{"formula": "Cd2Zn4STe2Se3", "sg": "Cm", "case": "-3% biaxial strain in the (001) plane", "xc": "PET-MAD-S 1.6 (machine-learned potential)", "E(ε) − E(0) [meV atom⁻¹]": 15.73, "average in-plane normal stress (+ tensile, − compressive) [GPa]": -3.309}
{"formula": "monoclinic zirconium palladium nickel silicide ZrPd₂NiSi₄", "sg": "Pm", "case": "(100) biaxial strain, ε = +1.5%", "xc": "r²SCAN", "DOS within ~0.2 eV of EF [states/eV per atom]": 0.368, "E(ε) − E(0) [meV atom⁻¹]": 3.861, "average in-plane normal stress (+ tensile, − compressive) [GPa]": 2.632}
{"formula": "tetragonal barium zinc bismuth antimonide BaZnBiSb", "sg": "I4/mmm", "xc": "LDA", "cell volume per atom [Å³/atom]": 29.0}
{"formula": "monoclinic indium bismuth oxide InBiO₂", "sg": "C2/c", "xc": "MACE-MPA-0 (machine-learned potential)", "shear modulus (VRH average) [GPa]": 35.13, "polycrystalline Young's modulus (Hill) [GPa]": 94.58, "ν_VRH": 0.346, "polycrystalline longitudinal sound velocity [km s⁻¹]": 4.152, "vt (polycrystal) [km s⁻¹]": 2.014, "Debye temperature (elastic) [K]": 261.8}